Task: estimate the r2SCAN+rVV10 result for ZrTi$_3$N$_4$(100) (I4/mmm) (slab thickness = 10.8 Å).
Answer: vacuum work function 2.6 eV